Computed values

## SnO, sheet, +1.6% uniaxial strain in its plane, at right angles to a shortest lattice vector
DFT (PBEsol) results
E_strain: -0.133 meV atom⁻¹
uniaxial membrane stress (negative in compression): -0.081 N/m

## Pt2Al3 (space group P-3m1, #164), (0001) plane strained biaxially by -2.4%, remaining dimensions unchanged
MEAM (force field) results
E_strain: 25.14 meV atom⁻¹
direction-averaged in-plane stress σip (positive for tension): -11.02 GPa